{"formula": "Ge4HfTaZr2", "sg": "#47", "case": "m/n superlattice, m = 1, n = 1", "xc": "DFT (PBE)", "ρ [g/cc]": 9.274, "mean nearest-neighbour distance [angstrom]": 2.727, "lattice constant a [angstrom]": 3.897, "b [angstrom]": 4.980, "c [angstrom]": 7.679, "average nearest-neighbor distance around Ta (CN = 4) [angstrom]": 2.708}
{"formula": "HfTaNbC3", "sg": "P3m1", "xc": "revPBE", "remark": "doubtful: it includes the strain energy of another functional's geometry", "ΔH_f [eV per atom]": -0.76}
{"formula": "NbMoS4", "sg": "P-6m2", "xc": "DFT-LDA", "remark": "doubtful", "density of states within about 0.4 eV of the Fermi energy [states/eV per atom]": 0.359}
{"formula": "GeSiTiZr", "sg": "#4", "case": "m/n superlattice, m = 2, n = 2", "xc": "DFT (PBE)", "average nearest-neighbor distance around Si (CN = 9) [angstrom]": 2.678, "average nearest-neighbor distance around Ge (CN = 9) [angstrom]": 2.721}
{"formula": "BaBi4Mg4Sr", "sg": "#164", "case": "m/n superlattice, m = 1, n = 1", "xc": "DFT (PBE)", "electron effective mass [m_0]": 0.03}
{"formula": "GaInS2", "case": "free-standing 2D crystal, two monolayers in the same orientation, sulfur above sulfur", "xc": "DFT-LDA", "calculated band gap [eV]": 1.39}
{"formula": "PbGeSe2Te", "case": "sheet, two layers, parallel, Se over Te", "xc": "DFT-LDA", "remark": "doubtful", "electron work function [eV]": 5.95}
{"formula": "molybdenum disulfide (MoS2)", "case": "free-standing 2D crystal", "xc": "HSE06 hybrid DFT", "electron affinity (EA) [eV]": 3.93}
{"formula": "Hg2SSe2TeZn2", "sg": "#156", "case": "m/n superlattice, m = 3, n = 3", "xc": "PBE+D4", "remark": "doubtful: it includes the strain energy of another functional's geometry", "ΔH_f [eV per atom]": -0.35}
{"formula": "InTe", "case": "sheet, two layers, turned 180°, Te over a hollow", "xc": "DFT-LDA", "bilayer E_bind per unit area [J/m2]": 0.234}
{"formula": "InGaAl2As3Sb", "sg": "P1", "case": "1 + 1 superlattice", "xc": "r2SCAN meta-GGA", "calculated band gap [eV]": 1.06}
{"formula": "Ge2TaY", "sg": "#26", "xc": "MACE-MPA-0 (machine-learned potential)", "θ_D from elastic constants [K]": 328.2}